NbV3O8 (Cmmm) was studied in r2SCAN+U, where its volume equals 10 Å3/atom.
Within r2SCAN+rVV10, GaZnBa (P-6m2, No. 187) is found to have a D$_{calc}$ of 5.36 g cm⁻³, an E$_{hull}$ (compound itself excluded from the hull) of 54 meV per atom, a cohesion energy of 2.68 eV atom⁻¹ and an electronic DOS g(E$_{F}$) of 0.71 per eV per atom.
A Mo substitutional on Pt (Mo$_{\mathrm{Pt}}$) in PtN$_{2}$ (Pa-3, No. 205) was studied in r2SCAN, against HSE06's band edges, where its E$_{C}$ − E$_{D}$ equals 2.02 eV, its acceptor level position above E$_{v}$ equals 0.69 eV and its deepest defect energy level (above the VBM or below the CBM, whichever is closer) equals 0.69 eV.
Within r²SCAN, Zr$_{8}$O$_{2}$N (P-3m1, No. 164) is found to have a net magnetization of 0.0 μB/atom.
Cu$_{2}$SiTe$_{2}$Se (Cmc2$_{1}$, No. 36) was studied in the study of doping limits (r2SCAN, against HSE06's band edges), where its n-type pinning energy below the CBM equals 0.47 eV and its p-type dopability limit above the valence band edge equals -0.53 eV.
Interstitial F (F$_{\mathrm{i}}$) in tetragonal Ta$_{5}$Si$_{3}$ was studied in r²SCAN, where its binding energy for single-F insertion equals 0.65 eV, its volume change on inserting one F atom equals 8.8 Å^3 and its change in total magnetization of the cell upon insertion of one F atom equals 0.00 μB.
CaMg28PdCr2O32 (Fmm2) was studied in HSE, where its volume equals 10 Å3/atom.
A (111)-oriented surface of Zr$_{2}$Si (I4/mcm, No. 140) was studied in r²SCAN, where its surface energy per unit area equals 2.2 J/m2.